Within DFT (r2SCAN), Ti₃Ni₄Zn [R3̄m, #166] is found to have a volumetric mass density of 7.14 g/cm³, an E_hull (compound itself excluded from the hull) of 30 meV per atom, an atomization energy per atom of 4.65 eV/atom and a density of states at the Fermi level of 0.78 per eV per atom.

TaNb2C2 [C2/c] was studied in DFT (r2SCAN), where its volumetric mass density equals 9.95 g/cm³, its E_hull (compound itself excluded from the hull) equals 43 meV per atom, its atomization energy per atom equals 7.85 eV/atom and its density of states at the Fermi level equals 0.35 per eV per atom.

Within DFT (r2SCAN), TbCoB [P4/nmm, #129] is found to have a volumetric mass density of 8.00 g/cm³, an E_hull (compound itself excluded from the hull) of -22 meV per atom and a density of states at the Fermi level of 0.48 per eV per atom.

Within DFT (r2SCAN), Au₃Al [Pmmn, #59] is found to have a volumetric mass density of 15.29 g/cm³, an E_hull (compound itself excluded from the hull) of 42 meV per atom, an atomization energy per atom of 3.68 eV/atom and a density of states at the Fermi level of 0.28 per eV per atom.

TlCuTiS₃ [Cmcm, #63] was studied in r2SCAN+rVV10, where its volumetric mass density equals 5.83 g/cm³, its E_hull (compound itself excluded from the hull) equals 6 meV per atom and its atomization energy per atom equals 4.44 eV/atom.

Within DFT (r2SCAN), Sc2SnSb [Cmcm] is found to have a volumetric mass density of 5.56 g/cm³, an E_hull (compound itself excluded from the hull) of 23 meV per atom, an atomization energy per atom of 4.35 eV/atom and a density of states at the Fermi level of 0.38 per eV per atom.

Within DFT (r2SCAN), PbZr₂O₂ [I4/mmm, #139] is found to have a volumetric mass density of 8.59 g/cm³, an E_hull (compound itself excluded from the hull) of 106 meV per atom, an atomization energy per atom of 6.24 eV/atom and a density of states at the Fermi level of 0.48 per eV per atom.

Cd₂OSe [I4̄2d, #122] was studied in DFT (r2SCAN), where its volumetric mass density equals 6.16 g/cm³, its E_hull (compound itself excluded from the hull) equals 84 meV per atom and its atomization energy per atom equals 2.80 eV/atom.

Within DFT (r2SCAN), Au₅Si₂ [Cmcm, #63] is found to have a volumetric mass density of 13.79 g/cm³, an E_hull (compound itself excluded from the hull) of 155 meV per atom, an atomization energy per atom of 3.61 eV/atom and a density of states at the Fermi level of 0.37 per eV per atom.

Within DFT (r2SCAN), Zr₂Ni₂Pd [P4/mbm, #127] is found to have a volumetric mass density of 8.49 g/cm³, an E_hull (compound itself excluded from the hull) of -4 meV per atom, an atomization energy per atom of 5.52 eV/atom and a density of states at the Fermi level of 0.63 per eV per atom.

CuGa₃ [Immm, #71] was studied in DFT (r2SCAN), where its volumetric mass density equals 6.79 g/cm³, its E_hull (compound itself excluded from the hull) equals 40 meV per atom, its atomization energy per atom equals 3.13 eV/atom and its density of states at the Fermi level equals 0.32 per eV per atom.

BaRh₆Si₄ [P6̄m2, #187] was studied in DFT (r2SCAN), where its volumetric mass density equals 8.67 g/cm³, its E_hull (compound itself excluded from the hull) equals 34 meV per atom, its atomization energy per atom equals 5.67 eV/atom and its density of states at the Fermi level equals 0.32 per eV per atom.

GdPd₂O₄ [I4₁/a, #88] was studied in DFT (r2SCAN), where its volumetric mass density equals 8.53 g/cm³, its E_hull (compound itself excluded from the hull) equals -20 meV per atom, its atomization energy per atom equals 5.13 eV/atom and its density of states at the Fermi level equals 0.46 per eV per atom.

Cu2MgSiS4 [Pmn21] was studied in r2SCAN+U, where its volumetric mass density equals 3.39 g/cm³. When Cu2MgSiS4 (Pmn21) is measured, the density is 3.392 g/cm³ (orthorhombic, from X-ray cell).

PtSe₂ [P3̄m1, #164] was studied in DFT (r2SCAN), where its volumetric mass density equals 8.40 g/cm³, its E_hull (compound itself excluded from the hull) equals -114 meV per atom and its atomization energy per atom equals 4.04 eV/atom. Experimentally, it has a density of 9.53 g/cm³.

Within DFT (r2SCAN), Nd₃B₂N₃ [Cmmm, #65] is found to have a volumetric mass density of 7.19 g/cm³, an E_hull (compound itself excluded from the hull) of 21 meV per atom and a density of states at the Fermi level of 0.23 per eV per atom.